Calculated properties

## copper dialuminide (I4/mcm), Ti_Al–Ti_Al defect pair, 96-site supercell of the θ phase, d_pair = 3.37 Å, d_sites = 3.19 Å, 4 host atoms adjacent to both
r2SCAN results
shortest of the 2 different Ti off-centering distances d_off: 0.10 Å
Ti displacement from the ideal lattice site (larger of 2 distinct values): 0.25 Å